Computed values

Cs2AgBiBr6 in Fm-3m, #225, uniaxially strained by -2.25% along [111]; GLLB-SC (remark: doubtful); me* 0.30 m_0
ordered GeS0.25Se0.75 in Pm, #6, uniaxially strained by +1% along [010]; rev-vdW-DF2 (remark: doubtful); hole effective mass (harmonic mean over directions) 0.504 m_0